Computed values

Formula & Symmetry & Method & Remark & Formation energy [eV per atom] \\
\hline
KMg2Cd2P3 & R-3m & HSE & - & -0.53 \\
CdMg4S2Se3 & Imm2 & r²SCAN & - & -1.40 \\
orthorhombic MgPtZn & Amm2, #38 & GGA-PBEsol & - & -0.56 \\
trigonal SrLa & P$\bar{3}$m1, #164 & r²SCAN & - & 0.08 \\
SrLaSi2 & Pmc21 & HSE & - & -0.61 \\
tetragonal NaHI$_{2}$ & I4/mcm, #140 & SevenNet-0 (machine-learned potential) & - & -0.64 \\
tetragonal Zn$_{3}$SnS$_{4}$ & I$\bar{4}$2m, #121 & r²SCAN & - & -0.70 \\
BaCa & Cmmm & r²SCAN & - & 0.04 \\
tetragonal LaScIn & P4/nmm, #129 & HSE & doubtful: it includes the strain energy of another functional's geometry & -0.44 \\
rhombohedral ordered Mg$_{0.2}$Cd$_{0.4}$Hg$_{0.4}$Se & R3m, #160 & r2SCAN+SOC & - & -0.70 \\
Ti2CN & Pmma & HSE & doubtful: it includes the strain energy of another functional's geometry & -1.25 \\
orthorhombic ordered In$_{0.4}$Ga$_{0.4}$Al$_{0.2}$P & Imm2, #44 & GGA-PBEsol & - & -0.35 \\
hexagonal ZrTiGe & P$\bar{6}$2m, #189 & GGA-PBEsol & - & -0.83 \\
orthorhombic Hf$_{2}$NbN$_{3}$ & Immm, #71 & PET-MAD-S 1.6 (machine-learned potential) & - & -1.68 \\
rhombohedral Ti$_{4}$TaV$_{3}$C$_{4}$ & R3m, #160 & AM05 & doubtful: it includes the strain energy of another functional's geometry & -0.54 \\
TiTaGe & Pmmn & DFT-LDA & doubtful: it includes the strain energy of another functional's geometry & -0.50 \\